First-principles data

Within r²SCAN, the (331) surface plane of pyrochlore cadmium pyrotantalate is found to have a surface energy σ of 1.41 J m⁻².
Within LDA, V_Pd⁰ in TiPd₃ (P6₃/mmc, No. 194) is found to have a ΔM_tot per vacancy of 0.00 μ_B.
AgCuReCl₆ (P2₁, No. 4) was studied in r²SCAN+rVV10, where its mass density equals 4.68 g cm⁻³, its E_hull (compound itself excluded from the hull) equals 30 meV atom⁻¹ and its cohesive energy (E_coh) equals 3.37 eV per atom.
The (310) surface plane of LiCuSi₂B₁₂ (C2/m, No. 12) was studied in r²SCAN, where its surface energy σ equals 2.35 J m⁻².
The (110) surface of BaCeO3 (Pnma) was studied in r²SCAN, where its surface energy σ equals 0.83 J m⁻².
The (110) surface plane of Mg₄BeGa₄ (C2/m, No. 12) was studied in r²SCAN, where its workfunction equals 3.57 eV.
Within r²SCAN+U, the (001) surface plane of SrLaNiTaO₆ (Pc, No. 7) is found to have a surface energy σ of 1.37 J m⁻².
Within r²SCAN, the (203̄) surface plane of La₃BiO₃ (C2/m, No. 12) (remark: may be polar) is found to have a surface energy σ of 0.81 J m⁻².
Within r²SCAN, BeSiB2 (P42/mmc) is found to have a calculated band-gap energy of 0.00 eV.
Within PBEsol, HfCd (Cmcm, No. 63) is found to have a bulk elastic modulus of 99 GPa.
Ba₂CaCu₂Si₂ (R3̄m, No. 166) was studied in r²SCAN+rVV10, where its cell volume per atom equals 28.3 Å^3/atom.
Cu3Zn2TaO6 (C2/m) was studied in r²SCAN, where its magnetization M equals 0.00 μ_B/atom.
Within r²SCAN, K2Nb2MoO6 (Amm2) is found to have a mass density of 5.19 g cm⁻³, an E_hull (compound itself excluded from the hull) of 108 meV atom⁻¹ and a cohesive energy (E_coh) of 5.79 eV per atom.
Within r²SCAN, the (201̄) surface plane of Nd₄SmTbTa₂N₈ (C2, No. 5) (remark: on the Nd2TbTaN3 side of (20−1), N next to Nd, H to N and Nd) is found to have an Ea(NH₃* dissociation, r2SCAN) of 0.41 eV and a r2SCAN transition-state energy for NH₃ dissociation of -0.31 eV.
The (110) surface plane of Mn₂FeAl (Imm2, No. 44) was studied in r²SCAN, where its workfunction equals 4.16 eV.
Within PBEsol, UBC (uranium borocarbide) (Cmcm, No. 63) is found to have a bulk elastic modulus of 229 GPa.